Compound  Functional  Remark  log10 of the rate constant of the forward reaction in s⁻¹ at 200 °C  log10 of the rate constant of the forward reaction in s⁻¹ at 300 °C  log10 of the rate constant of the forward reaction in s⁻¹ at 400 °C  log10 of the site-normalized backward rate constant in s⁻¹ at unit coverages, 300 °C
bond scission of adsorbed CH2CN that gives CHCN* and H* on molybdenum (110)  harmonic transition-state theory on rev-vdW-DF2  this method missed its lab check on barriers  7.3  8.3  9.0  4.7
CHCHC(a) → CHC(a) + CH(a) on the ruthenium (10-15) surface  harmonic transition-state theory on RPBE//rev-vdW-DF2  -  -0.1  2.2  3.8  -1.4